Computed values

We ran r²SCAN+U on Al$_{4}$CoB$_{2}$O$_{10}$ (space group P2$_{1}$/c) and found that its elastic constant (C46) is -8.5 GPa.

We ran r2SCAN on U$_{2}$EuCaO$_{8}$ (space group R$\bar{3}$m) and found that its bulk modulus is 163 GPa.

We ran r²SCAN+rVV10 on the 119Sn Mössbauer resonance in SnAu$_{2}$Te (space group P2$_{1}$/m) and found that its isomer shift against CaSnO3 or SnO2 (Sn) is 2.36 mm/s, its quadrupole splitting (Sn) is -1.41 mm/s, its field gradient Vzz (Sn) is 16.2 ×10²¹ V/m² and its field gradient's asymmetry (Sn) is 0.57.

When K2AtCl (space group R-3m) is calculated with r²SCAN+rVV10, the mean Bader basin volume (K) is 22.5 Å³, the mean Bader basin volume (At) is 63.3 Å³ and the mean Bader basin volume (Cl) is 41.8 Å³.

We ran r²SCAN+U on Ti$_{5}$Mn$_{3}$Ca$_{3}$Sr$_{5}$O$_{24}$ (space group P1) and found that its magnetisation is 0.077 T.

When Cu$_{5}$K$_{2}$Te$_{5}$ (space group Cmcm) is calculated with r²SCAN+rVV10, the formation energy is -0.42 eV per atom.

We ran r²SCAN+rVV10 shifted to the HSE06 gap on HgUO2(TeO3)2 (space group C2/m) and found that its onset of direct absorption at 1 per μm is 4.39 eV, its calculated onset above band gap is 0.53 eV, its onset of direct absorption at 10 per μm is 4.80 eV, its direct absorption at 589 nm is 0.00 per μm and its efficiency of an ideal solar cell 0.5 μm thick by direct absorption is 0.0 %.

We ran r2SCAN on Zr$_{2}$HfN (space group R$\bar{3}$m) and found that its calculated band gap with spin-orbit coupling is 0.00 eV.

We ran r2SCAN on Au$_{2}$Pd$_{9}$Fe (space group P4/mmm) and found that its states at Fermi level with spin-orbit coupling is 0.91 per eV per atom.

When HgAg$_{2}$GeF$_{8}$ (space group P2/m) is calculated with r2SCAN, the electron density of states mass is 0.59 m_e, the effective density of conduction states at 300 K is 1.1e+19 per cm³, the distance to the next conduction band is 2.78 eV, the hole mass is 14 m_e, the hole density of states mass is 16 m_e and the effective density of valence states at 300 K is 1.6e+21 per cm³.

When TaCaBa$_{2}$O$_{6}$ (space group C2/m) is calculated with r2SCAN, the Curie temperature is 115 K, the mean field temperature is 160 K, the Curie Weiss temperature is 160 K and the magnon bandwidth is 752 meV.

We ran r2SCAN on Al$_{4}$Pt$_{4}$Th$_{3}$ (space group Immm) and found that its absorption of a small sphere in water (400 to 700 nm) is 14 μm²/μm³ and its absorption of a small sphere in water (700 to 1350 nm) is 6.3 μm²/μm³.

When Y4ScZn5 (space group P4/mmm) is calculated with r2SCAN, the states at the Fermi level is 0.90 per eV per atom.

When B19 IrW is calculated with r2SCAN, the wavelength (dip in reflectance) is 630 nm and the reflectance (dip in reflectance) is 47 %.

We ran r²SCAN+rVV10 on NaBiSn2Br8 (space group #10) and found that its electron density of states mass is 1.7 m_e, its effective density of conduction states at 300 K is 5.5e+19 per cm³, its distance to the next conduction band is 0.04 eV, its hole mass is 0.71 m_e, its hole density of states mass is 0.83 m_e and its effective density of valence states at 300 K is 1.9e+19 per cm³.

We ran r2SCAN on Y8Ge3Se4S (space group R-3m) and found that its band centre from the Fermi level (filled shells, Se 4p) is -4.64 eV, its electrons per atom (filled shells, S 3p) is 4.7 and its band centre from the Fermi level (filled shells, S 3p) is -5.07 eV.

When GaMnCu$_{2}$ (space group Fm$\bar{3}$m) is calculated with r2SCAN, the nearest neighbours (Cu–Ga) is 2.56 Å and the nearest neighbours (Cu–Mn) is 2.56 Å.

When CuGeO$_{3}$ (space group P2$_{1}$/c) is calculated with r2SCAN, the electrons per atom (filled shells, Cu 3d) is 9.2, the band centre from the valence band top (filled shells, Cu 3d) is -2.20 eV, the electrons per atom (filled shells, Ge 4s) is 0.6, the band centre from the valence band top (filled shells, Ge 4s) is -8.69 eV, the electrons per atom (filled shells, Ge 4p) is 1.0 and the band centre from the valence band top (filled shells, Ge 4p) is -5.69 eV.

When LaYH2Cl4 (space group P-6m2) is calculated with r²SCAN+rVV10, the energy above hull is 44 meV/atom, the cohesive energy is 4.43 eV/atom and the density is 3.66 g/cm³.

We ran r²SCAN+rVV10 on SrCaZn2Bi4 (space group I4mm) and found that its mean Bader charge (Sr) is 1.37 e, its mean Bader charge (Ca) is 1.39 e, its mean Bader charge (Zn) is 0.16 e and its mean Bader charge (Bi) is -0.77 e.

When Ca2ScNpN4 (space group P2/m) is calculated with r2SCAN, the nearest neighbours (Np–N) is 2.14 Å, the nearest neighbours (Sc–N) is 2.23 Å and the nearest neighbours (Ca–N) is 2.47 Å.

When Li2ScPuO6 (space group #146) is calculated with r2SCAN, the energy above hull is 42 meV/atom, the cohesive energy is 5.46 eV/atom, the density is 5.90 g/cm³ and the formation energy with spin-orbit coupling is -2.776 eV/atom.

We ran r2SCAN on Co3Pt7 (space group C2/m) and found that its net magnetic moment is 0.88 μB per atom.

When Mg6Bi2PN (space group Fm-3m) is calculated with HSE06, the calculated least direct gap is 0.97 eV, the calculated band gap with spin-orbit coupling is 0.55 eV and the calculated least direct gap with spin-orbit coupling is 0.55 eV.